First-principles data

## MgO
EOM-CCSD results
mean F-center absorption energy (EOM-CCSD): 5.72 eV
position of the lowest-energy component of the F-center band from equation-of-motion CCSD: 5.72 eV
F-center band splitting (EOM-CCSD): 0.00 eV